Calculated properties

Q: What does r²SCAN give for beta-CaP2O6?
A: The electrons per atom (filled shells, P 3p) is 1.1, the band centre from the valence band top (filled shells, P 3p) is -5.55 eV, the electrons per atom (filled shells, O 2p) is 5.1 and the band centre from the valence band top (filled shells, O 2p) is -2.66 eV.

Q: What does r2SCAN+rVV10 give for In6I3BrCl2 (space group C2/m)?
A: The electrons per atom (filled shells, In 5s) is 1.7, the band centre from the valence band top (filled shells, In 5s) is -3.54 eV, the electrons per atom (filled shells, In 5p) is 1.1, the electrons per atom (filled shells, I 5p) is 5.2, the band centre from the valence band top (filled shells, I 5p) is -2.72 eV and the electrons per atom (filled shells, Br 4p) is 5.3.

Task: estimate the r2SCAN+rVV10 result for BaNiSb2 (space group Fmm2, no. 42).
Answer: electrons per atom (filled shells, Ba 5p) 6.0, band centre from the Fermi level (filled shells, Ba 5p) -13.52 eV, electrons per atom (filled shells, Ni 3d) 9.0, band centre from the Fermi level (filled shells, Ni 3d) -1.84 eV, electrons per atom (filled shells, Sb 5s) 1.7 and band centre from the Fermi level (filled shells, Sb 5s) -9.29 eV

Task: estimate the r²SCAN result for ordered Ti3In0.5Al0.5 (space group P-6m2, no. 187).
Answer: electrons per atom (filled shells, Al 3p) 2.7 and band centre from the Fermi level (filled shells, Al 3p) -2.24 eV

Task: estimate the r²SCAN result for Pd2Pt2Zn (space group Immm, no. 71).
Answer: electrons per atom (filled shells, Pd 4d) 9.3, band centre from the Fermi level (filled shells, Pd 4d) -2.64 eV, electrons per atom (filled shells, Pt 5d) 9.1, band centre from the Fermi level (filled shells, Pt 5d) -3.05 eV, electrons per atom (filled shells, Zn 3d) 10 and band centre from the Fermi level (filled shells, Zn 3d) -7.19 eV

Q: What does r2SCAN+rVV10 give for C20H34N6NiO4 (space group P-1, no. 2)?
A: The electrons per atom (filled shells, C 2p) is 2.7, the band centre from the valence band top (filled shells, C 2p) is -6.56 eV, the electrons per atom (filled shells, O 2p) is 4.7 and the band centre from the valence band top (filled shells, O 2p) is -4.48 eV.

Q: What does r2SCAN+U give for Fr2TiF6 (space group P-3m1)?
A: The electrons per atom (filled shells, Ti 3d) is 1.7, the band centre from the valence band top (filled shells, Ti 3d) is -2.22 eV, the electrons per atom (filled shells, F 2p) is 5.6 and the band centre from the valence band top (filled shells, F 2p) is -1.07 eV.

Task: estimate the r2SCAN+U result for LiFeBO3 (space group P1, no. 1).
Answer: electrons per atom (filled shells, Fe 3d) 6.2, band centre from the valence band top (filled shells, Fe 3d) -3.29 eV, electrons per atom (filled shells, B 2p) 1.1, band centre from the valence band top (filled shells, B 2p) -5.98 eV, electrons per atom (filled shells, O 2p) 5.1 and band centre from the valence band top (filled shells, O 2p) -4.33 eV

Task: estimate the r²SCAN result for Ti2NbMn (space group P4/mmm).
Answer: electrons per atom (filled shells, Ti 3d) 2.9, band centre from the Fermi level (filled shells, Ti 3d) -1.61 eV, electrons per atom (filled shells, Nb 4d) 4.5, band centre from the Fermi level (filled shells, Nb 4d) -1.59 eV, electrons per atom (filled shells, Mn 3d) 6.0 and band centre from the Fermi level (filled shells, Mn 3d) -1.34 eV

Q: What does r²SCAN give for Ca2Ir2ZnIn3 (space group Cm, no. 8)?
A: The electrons per atom (filled shells, In 5p) is 2.4 and the band centre from the Fermi level (filled shells, In 5p) is -2.91 eV.

Task: estimate the r²SCAN result for Ba3Mg4Ag2 (space group C2/m, no. 12).
Answer: electrons per atom (filled shells, Ba 5p) 6.0, band centre from the Fermi level (filled shells, Ba 5p) -14.27 eV, electrons per atom (filled shells, Ag 4d) 9.9 and band centre from the Fermi level (filled shells, Ag 4d) -5.02 eV

Task: estimate the r2SCAN+rVV10 result for LaSnOTe2 (space group P4/nmm, no. 129).
Answer: electrons per atom (filled shells, Sn 5p) 2.1, band centre from the Fermi level (filled shells, Sn 5p) -3.83 eV, electrons per atom (filled shells, O 2p) 4.7, band centre from the Fermi level (filled shells, O 2p) -3.23 eV, electrons per atom (filled shells, Te 5s) 1.8 and band centre from the Fermi level (filled shells, Te 5s) -10.82 eV